Simulation summary

[PET-OMAD-S (machine-learned potential)] SnGeSi4C4 (space group Cm), at 6 GPa: average volume per atom = 12.6 Å³/atom